First-principles data

Task: estimate the r2SCAN result for bcc indium metal(110) (13.2 Å thick film).
Answer: density of electronic states g(E) within roughly 0.2 eV on either side of the Fermi level 0.527 states/eV per atom

Task: estimate the MS2 result for Sc3Al (#221).
Answer: density of electronic states g(E) within roughly 0.2 eV on either side of the Fermi level 1.349 states/eV per atom and avg. Fermi velocity v_F 2.499 10⁵ m/s

Task: estimate the PBE result for dinickel germanide(10-10) (#194) (10.5 Å thick film).
Answer: density of electronic states g(E) within roughly 0.2 eV on either side of the Fermi level 0.703 states/eV per atom

Q: What does PBE give for fcc cobalt metal(111) (6.1 Å thick film)?
A: The density of electronic states g(E) within roughly 0.2 eV on either side of the Fermi level is 1.310 states/eV per atom, the near-E_F spin polarization is -78.19 % and the largest local magnetic moment (spin contribution) is 1.699 μB.

Task: estimate the PBEsol result for MnZn(110) (#221) (4.2 Å thick film).
Answer: density of electronic states g(E) within roughly 0.2 eV on either side of the Fermi level 1.392 states/eV per atom and largest local magnetic moment (spin contribution) 3.188 μB

Q: What does LDA give for Si5CGe4 (#160)?
A: The density of electronic states g(E) within roughly 0.2 eV on either side of the Fermi level is 0.079 states/eV per atom.

Q: What does PBEsol give for HfCoNiSi2 (#119)?
A: The density of electronic states g(E) within roughly 0.2 eV on either side of the Fermi level is 0.692 states/eV per atom, the near-E_F spin polarization is 5.25 % and the largest local magnetic moment (spin contribution) is 0.288 μB.

Q: What does LDA give for Ni2Cu3(001) (#12) (7.9 Å thick film)?
A: The density of electronic states g(E) within roughly 0.2 eV on either side of the Fermi level is 1.157 states/eV per atom.

Q: What does PBEsol give for rocksalt cadmium(II) selenide(001) (11.5 Å thick film) (remark: doubtful)?
A: The density of electronic states g(E) within roughly 0.2 eV on either side of the Fermi level is 0.182 states/eV per atom.

Task: estimate the r2SCAN result for ThCr2Si2-type BaPd2As2(100) (#139) (6.8 Å thick film).
Answer: density of electronic states g(E) within roughly 0.2 eV on either side of the Fermi level 0.532 states/eV per atom

Task: estimate the PBEsol result for a thin film exposing the (0001) face of yttrium (around 11 Å in thickness).
Answer: density of electronic states g(E) within roughly 0.2 eV on either side of the Fermi level 2.450 states/eV per atom

Q: What does PBE give for Hf2TiN3(010) (#71) (6.7 Å thick film)?
A: The density of electronic states g(E) within roughly 0.2 eV on either side of the Fermi level is 0.359 states/eV per atom.

Q: What does PBE give for CaF2-type platinum dialuminide?
A: The density of electronic states g(E) within roughly 0.2 eV on either side of the Fermi level is 0.394 states/eV per atom and the avg. Fermi velocity v_F is 9.879 10⁵ m/s.

Task: estimate the PBEsol result for InCo(110) (#221) (4.3 Å thick film).
Answer: density of electronic states g(E) within roughly 0.2 eV on either side of the Fermi level 1.715 states/eV per atom, near-E_F spin polarization -68.31 % and largest local magnetic moment (spin contribution) 1.223 μB

Task: estimate the PBE result for YSn3(111) (#221) (10.6 Å thick film) (remark: doubtful).
Answer: density of electronic states g(E) within roughly 0.2 eV on either side of the Fermi level 0.585 states/eV per atom

Q: What does PBE give for PdNiSi2(010) (#26) (11.7 Å thick film)?
A: The density of electronic states g(E) within roughly 0.2 eV on either side of the Fermi level is 0.476 states/eV per atom.